Compound & Symmetry & observed & Method & Result \\
\hline
Ga2AgS3I & Cm & - & r²SCAN+rVV10 & density 4.62 g cm⁻³; energy above the lowest-energy combination of other phases 24 meV per atom; cohesive energy 3.48 eV/atom \\
chalcopyrite AgAlS2 & I-42d & density 3.94 g/cm³ (chalcopyrite) & r2SCAN & density 3.89 g cm⁻³; energy above the lowest-energy combination of other phases -79 meV per atom; cohesive energy 4.01 eV/atom \\
defect stannite Ga2ZnSe4 & I-42m & Ga2ZnSe4 (defect chalcopyrite, I-4): density 5.21 g/cm³ (structure assignment uncertain) & r2SCAN & density 5.14 g cm⁻³; energy above the lowest-energy combination of other phases 8 meV per atom; cohesive energy 3.23 eV/atom \\
Zn2GeS4 & I-42m & - & r2SCAN & density 3.70 g cm⁻³; energy above the lowest-energy combination of other phases 7 meV per atom; cohesive energy 3.39 eV/atom \\
Sn2Ag2Sr & I4/mmm & - & r2SCAN & density 7.00 g cm⁻³; energy above the lowest-energy combination of other phases -13 meV per atom; cohesive energy 3.19 eV/atom; density of states at the Fermi level 0.32 per eV per atom \\
Ag2BaGe2 & I4/mmm & - & r2SCAN & density 7.20 g cm⁻³; energy above the lowest-energy combination of other phases 17 meV per atom; cohesive energy 3.47 eV/atom; density of states at the Fermi level 0.35 per eV per atom \\
chalcopyrite GaAgS2 & - & density 4.58 g/cm³ & r2SCAN & density 4.66 g cm⁻³; energy above the lowest-energy combination of other phases -71 meV per atom; cohesive energy 3.54 eV/atom \\
Sr2PBr & R-3m & - & r²SCAN+rVV10 & density 3.79 g cm⁻³; energy above the lowest-energy combination of other phases -57 meV per atom; cohesive energy 4.06 eV/atom \\
Sr2SbCl & R-3m & - & r²SCAN+rVV10 & density 4.07 g cm⁻³; energy above the lowest-energy combination of other phases 110 meV per atom; cohesive energy 3.83 eV/atom \\
Bi2Rh3Se2 & C2/m & - & r2SCAN & density 9.90 g cm⁻³; energy above the lowest-energy combination of other phases 41 meV per atom; cohesive energy 4.07 eV/atom; density of states at the Fermi level 0.40 per eV per atom \\
Ba2SbI & R-3m & - & r²SCAN+rVV10 & density 4.81 g cm⁻³; energy above the lowest-energy combination of other phases -26 meV per atom; cohesive energy 3.85 eV/atom \\
YTlTe2 & R-3m & density 6.49 g/cm³ (α-NaFeO2 type, X-ray density) & r²SCAN+rVV10 & density 6.68 g cm⁻³; energy above the lowest-energy combination of other phases -53 meV per atom; cohesive energy 4.17 eV/atom \\